Calculations on the reaction La-O + HF → La-F + H-O of one molecule with one La-O bond in La2Hf2O7 (amorphous) (one 2.58-Å bond chosen as typical, the La under attack bonded to 9 O, the departing O to 2 Hf and 2 La at 92°, 98° and 140° to that bond, in the reacted structure) with r2SCAN+rVV10 (remark: a learned potential made the glass; other bonds change too; the molecule falls apart with no barrier; the attacked bond doesn't fully break) yield a distance from the attacked La to the leaving O of 2.68 Å, a distance from the attacked La to the molecule's F of 2.27 Å, a distance from the molecule's F to the transferred H of 3.59 Å and a distance from the leaving O to the transferred H of 1.00 Å.